Calculated properties

Q: What does r²SCAN+rVV10 give for rhombohedral copper monotelluride (CuTe) in R-3m?
A: The net magnetic moment is 0.0 μB/atom.

Task: estimate the DFT-r2SCAN result for LiPd2B in Amm2.
Answer: net magnetic moment 0.0 μB/atom

Q: What does r²SCAN+rVV10 give for cubic Pb₄Te₃Se in Pm-3m?
A: The net magnetic moment is 0.0 μB/atom.

Task: estimate the DFT-r2SCAN result for BeAs9 in P3m1.
Answer: net magnetic moment 0.0 μB/atom

Q: What does DFT-r2SCAN give for hexagonal RhSCl in P6₃mc?
A: The net magnetic moment is 0.0 μB/atom.

Q: What does DFT-r2SCAN give for rhombohedral Sm₂Ce₅O₁₃ in R3m (remark: 4f moments left out)?
A: The net magnetic moment is 0.0 μB/atom.

Task: estimate the r²SCAN+rVV10 result for tetragonal NbCs₂O₃Cl in P4mm.
Answer: net magnetic moment 0.0 μB/atom

Task: estimate the r²SCAN+rVV10 result for triclinic Ge₄HBr₃·2H₂O in P1.
Answer: net magnetic moment 0.0 μB/atom

Q: What does DFT-r2SCAN give for marcasite-type ruthenium diphosphide in Pnnm?
A: The net magnetic moment is 0.0 μB/atom.

Q: What does r²SCAN+rVV10 give for YZr2As3 in P-3m1?
A: The net magnetic moment is 0.0 μB/atom.

Task: estimate the vdW-DF3-opt2 result for orthorhombic Ca₅BaI₆F₆ in Pmm2.
Answer: net magnetic moment 0.0 μB/atom

Q: What does r²SCAN+rVV10 give for rhombohedral cesium strontium iodide (CsSrI₃) in R-3?
A: The net magnetic moment is 0.0 μB/atom.

Task: estimate the DFT-r2SCAN result for orthorhombic VYB₄ in Cmmm.
Answer: net magnetic moment 0.0 μB/atom

Task: estimate the r²SCAN+rVV10 result for trigonal BPH₂ in P3m1.
Answer: net magnetic moment 0.0 μB/atom

Q: What does r²SCAN+rVV10 give for LT-lithium cobalt oxide?
A: The net magnetic moment is 0.0 μB/atom.

Q: What does r²SCAN+rVV10 give for monoclinic ThCI in C2/m?
A: The net magnetic moment is 0.0 μB/atom.

Q: What does DFT-r2SCAN give for rhombohedral GaMg₂RbF₆ in R3m?
A: The net magnetic moment is 0.0 μB/atom.

Task: estimate the DFT-r2SCAN result for hexagonal Sc₃Li₃Ge₂As in P-62m (remark: the magnetic order is undecided).
Answer: net magnetic moment 0.1 μB/atom

Q: What does DFT-r2SCAN give for orthorhombic ScTlO₂ in Pmn2₁?
A: The net magnetic moment is 0.0 μB/atom.

Q: What does DFT-r2SCAN give for trigonal PbZnBO₃Br in P3?
A: The net magnetic moment is 0.0 μB/atom.

Q: What does DFT-r2SCAN give for tetragonal SnIn₂Na in P4/mmm?
A: The net magnetic moment is 0.0 μB/atom.

Task: estimate the DFT-r2SCAN result for rhombohedral V₂Sn₂BaO₈ in R-3m.
Answer: net magnetic moment 0.0 μB/atom

Q: What does DFT-r2SCAN give for orthorhombic Ti₃ON₂ in Immm?
A: The net magnetic moment is 0.0 μB/atom.

Task: estimate the DFT-r2SCAN result for Ni3ZnGaSi in P-6m2.
Answer: net magnetic moment 0.0 μB/atom